Formula, System, Functional, Remark, Result
a free-standing (001) film of 6 cation layers cut from polar orthorhombic (Pca21) HfO2, "polar axis c, 1×2 cell, with 2 × (OH⁻ added on the positive face and H⁺ added on the negative face), doped with 2 Al for Hf and 1 O vacancy per 52 Å² cell, dopants in the outermost cation layer at the polarization's negative face", r²SCAN+rVV10, not checked against measurements, dopant-induced mean bond-vector change of cation layer 1 (layers counted from the polarization's positive face) 0.00 Å; dopant-induced mean bond-vector change of cation layer 2 (layers counted from the polarization's positive face) 0.00 Å; dopant-induced mean bond-vector change of cation layer 3 (layers counted from the polarization's positive face) 0.01 Å; dopant-induced mean bond-vector change of cation layer 4 (layers counted from the polarization's positive face) 0.04 Å; dopant-induced mean bond-vector change of cation layer 5 (layers counted from the polarization's positive face) 0.20 Å; dopant-induced mean bond-vector change of cation layer 6 (layers counted from the polarization's positive face) 0.72 Å
free-standing (100) slab of polar orthorhombic (Pca21) HfO2 with 6 cation layers, "c-polar, 1×2 surface cell (51 Å²), clean faces, 1 Mg_Hf + 1 V_O, in the middle of the film", r²SCAN+rVV10, not checked against measurements; the doped film is only metastable, "average change in bond vectors upon doping, cation layer 1 counted inward from the surface, mean over both sides 0.17 Å; average change in bond vectors upon doping, cation layer 2 counted inward from the surface, mean over both sides 0.22 Å; average change in bond vectors upon doping, cation layer 3 counted inward from the surface, mean over both sides 0.21 Å"
free-standing (101) slab of tetragonal (P42/nmc) ZrO2 with 6 cation layers, "Be one cation layer below the outermost, 1 Be-for-Zr substitution and 1 missing O per 45 Å² cell, nothing adsorbed, axes of the 3.6 × 3.6 × 5.2 Å cell", r²SCAN+rVV10, not checked against measurements; the doped film is only metastable, "layer-resolved mean bond-vector change on doping, cation layer 1 from the dopant side 0.55 Å; layer-resolved mean bond-vector change on doping, cation layer 2 from the dopant side 0.53 Å; layer-resolved mean bond-vector change on doping, cation layer 3 from the dopant side 0.18 Å; layer-resolved mean bond-vector change on doping, cation layer 4 from the dopant side 0.05 Å; layer-resolved mean bond-vector change on doping, cation layer 5 from the dopant side 0.03 Å; layer-resolved mean bond-vector change on doping, cation layer 6 from the dopant side 0.06 Å"
unsupported (-111) nanosheet comprising 6 cationic layers of m-HfO2 (P21/c), "2 H2O per face per 44 Å² cell, 2 Y_Hf and 1 O vacancy, surface-layer dopants", r²SCAN+rVV10, not checked against measurements; includes a lasting rearrangement of the host, "layer-resolved mean bond-vector change on doping, cation layer 1 from the dopant side 0.37 Å; layer-resolved mean bond-vector change on doping, cation layer 2 from the dopant side 0.05 Å; layer-resolved mean bond-vector change on doping, cation layer 3 from the dopant side 0.01 Å; layer-resolved mean bond-vector change on doping, cation layer 4 from the dopant side 0.00 Å; layer-resolved mean bond-vector change on doping, cation layer 5 from the dopant side 0.00 Å; layer-resolved mean bond-vector change on doping, cation layer 6 from the dopant side 0.00 Å"
unsupported (-111) nanosheet comprising 6 cationic layers of m-ZrO2 (P21/c), "2 H2O per face per 44 Å² cell, with 1 Sr substituting Zr and 1 O vacancy in the same cell, dopants in cation layer 2", r²SCAN+rVV10, not checked against measurements, "layer-resolved mean bond-vector change on doping, cation layer 1 from the dopant side 0.23 Å; layer-resolved mean bond-vector change on doping, cation layer 2 from the dopant side 0.53 Å; layer-resolved mean bond-vector change on doping, cation layer 3 from the dopant side 0.10 Å; layer-resolved mean bond-vector change on doping, cation layer 4 from the dopant side 0.03 Å; layer-resolved mean bond-vector change on doping, cation layer 5 from the dopant side 0.01 Å; layer-resolved mean bond-vector change on doping, cation layer 6 from the dopant side 0.00 Å"
unsupported (001) nanosheet comprising 6 cationic layers of m-ZrO2 (P21/c), "2×1 cell, bare, 2 Y and 1 V_O per 54 Å² cell with Y substituted for Zr, dopants in the middle layers", r²SCAN+rVV10, not checked against measurements; the doped film is only metastable, "average change in bond vectors upon doping, cation layer 1 counted inward from the surface, mean over both sides 0.16 Å; average change in bond vectors upon doping, cation layer 2 counted inward from the surface, mean over both sides 0.29 Å; average change in bond vectors upon doping, cation layer 3 counted inward from the surface, mean over both sides 0.46 Å"
unsupported (001) nanosheet comprising 6 cationic layers of m-ZrO2 (P21/c), "2×1 supercell, non-passivated, 2 Ga_Zr and 1 V_O in each 54 Å² cell, dopants placed in the outermost cation layer", r²SCAN+rVV10, not checked against measurements, "layer-resolved mean bond-vector change on doping, cation layer 1 from the dopant side 0.44 Å; layer-resolved mean bond-vector change on doping, cation layer 2 from the dopant side 0.21 Å; layer-resolved mean bond-vector change on doping, cation layer 3 from the dopant side 0.06 Å; layer-resolved mean bond-vector change on doping, cation layer 4 from the dopant side 0.02 Å; layer-resolved mean bond-vector change on doping, cation layer 5 from the dopant side 0.01 Å; layer-resolved mean bond-vector change on doping, cation layer 6 from the dopant side 0.01 Å"
unsupported (-111) nanosheet comprising 6 cationic layers of m-Hf0.5Zr0.5O2 (P21/c), "Hf and Zr in alternate planes, with 2 H2O taken up on each face, doped with 1 Ge for Hf per 44 Å² cell, dopants in the outermost cation layer at the face with the higher vacuum level before doping", r²SCAN+rVV10, not checked against measurements; includes a lasting rearrangement of the host; sensitive to the arrangement of H, "average change in bond vectors upon doping, cation layer 1 counted from the side whose vacuum level is higher before doping 0.44 Å; average change in bond vectors upon doping, cation layer 2 counted from the side whose vacuum level is higher before doping 0.10 Å; average change in bond vectors upon doping, cation layer 3 counted from the side whose vacuum level is higher before doping 0.05 Å; average change in bond vectors upon doping, cation layer 4 counted from the side whose vacuum level is higher before doping 0.03 Å; average change in bond vectors upon doping, cation layer 5 counted from the side whose vacuum level is higher before doping 0.01 Å; average change in bond vectors upon doping, cation layer 6 counted from the side whose vacuum level is higher before doping 0.01 Å"